| Formula | System | Theory | Remark | Result |
|---|---|---|---|---|
| free-standing Hf0.5Zr0.5O2 slab (parent phase: monoclinic P21/c, orientation: (001), cation layers: 6) | Hf and Zr occupying alternate planes, O adatoms in a peroxide configuration, 1 per side per 27 Å² surface cell | HSE06 on r2SCAN+rVV10 geometries | not checked against measurements | surface formation energy (mean of both faces, relative to the crystal and free O2 at 0 K) 1.69 J/m²; total energy referenced to the bulk monoclinic (P21/c) crystal and isolated O2 molecules at T = 0 K 467.3 meV per cation; E_rel of the parent crystal (reference: bulk monoclinic P21/c) 0.1 meV per cation; ΔE_rxn for bare film + O2 → surface peroxide, per O added (negative if exothermic) 0.245 eV; absolute vacuum-level difference between the two surfaces 0.34 eV; ΔIP vs. bare film (bulk VBM reference, mean of both surfaces) 0.06 eV |
| a free-standing (111) film of 5 cation layers cut from cubic (Fm-3m) ZrO2 | in-plane lattice relaxed, with areas as cut, bare, held to its symmetry | r2SCAN+rVV10 | not checked against measurements; keeps its phase only while its symmetry is held | surface formation energy (mean of both faces) 1.15 J/m²; relative energy ΔE referenced to monoclinic P21/c bulk 457.4 meV per cation; absolute vacuum-level difference between the two surfaces 0.00 eV |
| isolated slab with 8 metal-atom layers built from bulk P42/nmc HfO2 in the (112) orientation | planes indexed using lattice constants 3.6, 3.6, 5.2 Å, after adsorption of 2 H2O on each face of the 36 Å² cell | r2SCAN on r2SCAN+rVV10 geometries | the same calculation in r2SCAN+rVV10 missed its lab check; it may have no barrier to the lower form; only metastable | surface formation energy (mean of both faces, relative to the crystal and free H2O at 0 K) 0.24 J/m²; binding energy per adsorbed H2O relative to the pristine film (negative for favorable binding) -1.807 eV |